First-principles data

wulfenite (PbMoO₄) in I4₁/a, No. 88; r2SCAN+U; net spin moment: 0.00 Bohr magnetons per atom